Calculated properties

| Crystal | Space group | System | Method | Remark | Result |
|---|---|---|---|---|---|
| C₁₂H₁₂Br₄CuN₂ | No. 2 | +0.8% (100) biaxial strain | r2SCAN+D3(BJ) | doubtful: a missing or small moment may come from starting with too little spin, or none | near-Fermi-level density of states (DOS, window half-width ≈ 0.4 eV) 0.086 states/eV per atom |
| VPtGa | No. 63 | -3% uniaxial deformation along [010] | HSE12s | - | near-Fermi-level density of states (DOS, window half-width ≈ 0.4 eV) 0.266 states/eV per atom; highest spin moment of any atom 2.243 μB |
| C₂CuN₂Se₂ | No. 12 | - | r2SCAN+D3(BJ) | - | near-Fermi-level density of states (DOS, window half-width ≈ 0.4 eV) 0.208 states/eV per atom; DOS spin polarization near EF -9.09 %; highest spin moment of any atom 0.271 μB |
| orthorhombic lanthanum titanium trioxide | No. 62 | - | optB88-vdW | - | near-Fermi-level density of states (DOS, window half-width ≈ 0.4 eV) 0.493 states/eV per atom |
| ZrIrSi | No. 62 | cell parameters taken from NbIrSi | HSE12s | - | near-Fermi-level density of states (DOS, window half-width ≈ 0.4 eV) 0.415 states/eV per atom |
| lanthanum chromate(V) | No. 15 | - | vdW-DF2 | - | near-Fermi-level density of states (DOS, window half-width ≈ 0.4 eV) 0.374 states/eV per atom; DOS spin polarization near EF 95.91 %; highest spin moment of any atom 0.878 μB |
| Ti₄Mn₂Rh₄Au₂Al₃Ga | No. 42 | under uniaxial strain of +3% in the [010] direction, other dimensions fixed | DFT-r2SCAN | - | near-Fermi-level density of states (DOS, window half-width ≈ 0.4 eV) 0.381 states/eV per atom; energy difference ΔE with respect to the unstrained lattice 11.77 meV atom⁻¹; uniaxial stress σ (positive in tension) 8.464 GPa |
| HfZrW₂C₂N₂ | No. 12 | cell parameters taken from HfZrTi₂C₂N₂ | r2SCAN+D3(BJ) | - | near-Fermi-level density of states (DOS, window half-width ≈ 0.4 eV) 0.399 states/eV per atom |
| Mg₁₂Ag₂AlGa | No. 65 | +1% (001) biaxial strain | mBEEF | - | near-Fermi-level density of states (DOS, window half-width ≈ 0.4 eV) 0.370 states/eV per atom |
| TiNbSi4 | C2/m | +3% biaxial strain in the (001) plane, other dimensions held | BLYP | - | near-Fermi-level density of states (DOS, window half-width ≈ 0.4 eV) 0.452 states/eV per atom |
| HfZrTi2Si8 | Pm | -1.6% biaxial strain in the (100) plane | optB88-vdW | - | near-Fermi-level density of states (DOS, window half-width ≈ 0.4 eV) 0.289 states/eV per atom |
| CdNi₃O₄ | No. 223 | - | SCAN | - | near-Fermi-level density of states (DOS, window half-width ≈ 0.4 eV) 0.269 states/eV per atom |